Calculations on a (001) superlattice of perovskite SrTiO3 and LaAlO3 (1 and 1 cation planes in turn, stress-free, space group P4bm, pseudocubic axes a ≤ b) with GGA-PBEsol (remark: the same calculation in PBEsol on the r2SCAN+rVV10 structure missed its lab check) yield an electronic dielectric constant along a of 5.41, an ε∞ (E ∥ b) of 5.41 and a high-frequency dielectric constant along c of 5.25. Calculations on the reaction B2* → 2 B* on Si-terminated NbSi2(10-12) with harmonic transition-state theory on RPBE//rev-vdW-DF2 (remark: the surface itself rearranges; a lower path, on which other bonds change too, may exist) yield a log10 of the forward rate coefficient in s⁻¹ at 200 °C of 3.6, a log10 of the forward rate coefficient in s⁻¹ at 300 °C of 5.3, a log10 of the forward rate coefficient in s⁻¹ at 400 °C of 6.5 and a log₁₀(k_−1/s⁻¹), reverse step, per site with θ = 1 for each reacting adsorbate, T = 300 °C of -1.2. Calculations on the net reaction Mo(CH2CHCHCH2)3(gas) + 3 CH3OH(gas) → Mo(solid) + 6 C2H4(gas) + 3 HCHO(gas) with RPBE//rev-vdW-DF2 (remark: this method missed its lab check, putting depositions too far uphill) yield a ΔE_rxn (electronic) of 1.91 eV, a ΔG at 200 °C with each gas at 1 bar of -2.67 eV, a ΔG at 300 °C with each gas at 1 bar of -3.51 eV and a ΔG at 400 °C with each gas at 1 bar of -4.34 eV. With r²SCAN, we obtain for an O atom (bonded to 1 Ga and 2 Zn; 3.16 Å from the defect) at an O vacancy (charge 0; the missing O was bonded to 1 Ga and 3 Zn; nearest metals Ga at 1.5 Å, Zn at 1.5 Å, Zn at 2.6 Å, Zn at 2.7 Å and Ga at 3.6 Å) in amorphous InGaZnO4 (remark: not checked against measurements; a learned potential made the glass; with the core hole its sign may differ) an initial-state oxygen 1s core-electron binding energy minus its mean value in the film without defects of -0.06 eV and an initial-state oxygen 1s core-electron binding energy minus that of the same atom without the defect of -0.20 eV.